First-principles data

DFT (r2SCAN) predicts that Ce3Al (space group P63/mmc) has a relative change in magnetic moment per unit volumetric strain, (dM/M)/(dV/V) of 2.21 and a bulk modulus (K) of 39.2 GPa.
DFT (r2SCAN) gives the manganese iron boride MnFeB2 (space group No. 38) a relative change in magnetic moment per unit volumetric strain, (dM/M)/(dV/V) of 1.15 and a bulk modulus (K) of 238 GPa.
DFT (r2SCAN) gives SrY5 (space group Amm2) a relative change in magnetic moment per unit volumetric strain, (dM/M)/(dV/V) of 0.33 and a bulk modulus (K) of 34.0 GPa.
DFT (r2SCAN) predicts that Ba8Ca3 (space group C2/m) has a relative change in magnetic moment per unit volumetric strain, (dM/M)/(dV/V) of 0.52 and a bulk modulus (K) of 9.3 GPa.
DFT (r2SCAN) predicts that Sr2MnPt3Sn4 intermetallic (space group No. 115) has a relative change in magnetic moment per unit volumetric strain, (dM/M)/(dV/V) of 0.38 and a bulk modulus (K) of 85.2 GPa.
r²SCAN+U gives the yttrium iron oxide Y2FeO5 (space group No. 62) a relative change in magnetic moment per unit volumetric strain, (dM/M)/(dV/V) of 0.26 and a bulk modulus (K) of 149 GPa.
r²SCAN+U gives CaNi2Fe(PO4)3 (space group No. 74) a relative change in magnetic moment per unit volumetric strain, (dM/M)/(dV/V) of 0.04 and a bulk modulus (K) of 122 GPa.
r²SCAN+rVV10 predicts that the manganese platinum selenide MnPtSe4 (space group No. 10) has a relative change in magnetic moment per unit volumetric strain, (dM/M)/(dV/V) of 0.09 and a bulk modulus (K) of 18.2 GPa.
DFT (r2SCAN) gives Y3Co3Al intermetallic (space group No. 63) a relative change in magnetic moment per unit volumetric strain, (dM/M)/(dV/V) of 1.82 and a bulk modulus (K) of 80.1 GPa.
DFT (r2SCAN) predicts that ZrMoMn intermetallic (space group No. 74) has a relative change in magnetic moment per unit volumetric strain, (dM/M)/(dV/V) of 1.77 and a bulk modulus (K) of 148 GPa.
r²SCAN+rVV10 gives the barium rhodium arsenide Ba6Rh2As (space group No. 12) a relative change in magnetic moment per unit volumetric strain, (dM/M)/(dV/V) of -1.80 and a bulk modulus (K) of 25.6 GPa.
DFT (r2SCAN) predicts that the calcium yttrium nickel sulfide CaYNiS3 (space group No. 63) has a relative change in magnetic moment per unit volumetric strain, (dM/M)/(dV/V) of 0.21 and a bulk modulus (K) of 60.5 GPa.
r²SCAN+rVV10 predicts that TiSbS3 (space group No. 62) has a relative change in magnetic moment per unit volumetric strain, (dM/M)/(dV/V) of 0.30 and a bulk modulus (K) of 37.5 GPa.
DFT (r2SCAN) gives the vanadium zinc nitride V3ZnN (space group No. 63) a relative change in magnetic moment per unit volumetric strain, (dM/M)/(dV/V) of 11.9 and a bulk modulus (K) of 165 GPa.
DFT (r2SCAN) gives Sc7Cu2Te2 (space group Imm2) a relative change in magnetic moment per unit volumetric strain, (dM/M)/(dV/V) of 1.41 and a bulk modulus (K) of 73.8 GPa.
DFT (r2SCAN) predicts that Th6Mn23-type Hf6Co23 has a relative change in magnetic moment per unit volumetric strain, (dM/M)/(dV/V) of 1.02 and a bulk modulus (K) of 182 GPa.